First-principles data

Formula; Space group; Theory; Theoretical energy band gap [eV]
BaFLaS2; P4/nmm; r²SCAN+SOC; 0.81